- amorphous SiO2 with a surface OH density of 4.1 nm⁻², C atom (in a molecule with no bond to the surface; bonded to 3 H and C; one of 4 alike) of intact adsorbed Si(OEt)4, adsorbed at a surface density of 0.69 × 10¹⁴ per cm²: r2SCAN ΔSCF on r2SCAN+rVV10 geometries (remark: not checked against measurements; one small patch, and a learned potential made the glass; the surface is metastable, as it has a lower form) core-level C 1s binding-energy shift (relative to C bonded to 3 H and C in gaseous Si(OEt)4) -0.01 eV, initial-state part of the C 1s shift (relative to C bonded to 3 H and C in gaseous Si(OEt)4) 0.43 eV, final-state (screening) part of the C 1s shift (relative to C bonded to 3 H and C in gaseous Si(OEt)4) -0.44 eV